crystal, case, functional, remark, result
clean (110)-oriented NiAl surface, "surface Al atom (bonded to 6 Ni and 3 Al, and to O of the adsorbate; level with the adsorbate-free surface's top heavy atom; one of 2 alike) beside reacted acetic acid (split into C2H3O (on Al and Ni) and OH (on Al and Ni)), coverage 1.08 per nm²", r²SCAN ΔSCF on r²SCAN+rVV10 geometries, "its lab check passed, but had no case like this; other products may be lower", Al 2p3/2 chemical shift referenced to the substrate's own Al 2p3/2 line 0.42 eV; initial-state term of ΔEB(Al 2p3/2) relative to the substrate line 0.38 eV; final-state relaxation term in BE(Al 2p3/2) − BE(substrate Al 2p3/2) 0.04 eV
clean (0001)-oriented α-Al2O3 surface, "surface Al atom (bonded to 3 O, and to F of the adsorbate; 0.6 Å above the adsorbate-free surface's top heavy atom) beside intact adsorbed MoF6, coverage 0.73 per nm²", PBEsol ΔSCF on r²SCAN+rVV10 geometries, "its lab check passed, but had no case like this; partly dissociated, with a bond stretched by over 18%; at best metastable, as a reacted form is lower; a bond of the surface opens", Al 2p3/2 chemical shift referenced to the substrate's own Al 2p3/2 line 0.83 eV
(3NH2 + NH3)/AlN(0001) with one adsorbate on each top-layer Al, "surface Al atom (bonded to 3 N, and to Cl of the adsorbate; 1.9 Å below the adsorbate-free surface's top heavy atom) beside reacted Si2Cl6 (split into Cl5H2NSi2 (with NH2 from the slab, with no bond to the surface) and Cl (on Al)), coverage 1.00 per nm²", r²SCAN ΔSCF on r²SCAN+rVV10 geometries, "its lab check passed, but had no case like this; the slab has an unscreened polarization field; the slab's own field lowers the top's lines by roughly 0.55 eV against the substrate's; other products may be lower", Al 2p3/2 chemical shift referenced to the substrate's own Al 2p3/2 line 0.15 eV; initial-state term of ΔEB(Al 2p3/2) relative to the substrate line 0.11 eV
clean (110)-oriented RuAl surface, "surface Al atom (bonded to 6 Ru and 3 Al, and to 2 C of the adsorbate; 0.3 Å below the adsorbate-free surface's top heavy atom) beside intact adsorbed NiCp2, coverage 1.00 per nm²", r²SCAN ΔSCF on r²SCAN+rVV10 geometries, "its lab check passed, but had no case like this; partly dissociated, with a bond stretched by over 18%", Al 2p3/2 chemical shift referenced to the substrate's own Al 2p3/2 line 0.31 eV; initial-state term of ΔEB(Al 2p3/2) relative to the substrate line 0.29 eV; final-state relaxation term in BE(Al 2p3/2) − BE(substrate Al 2p3/2) 0.02 eV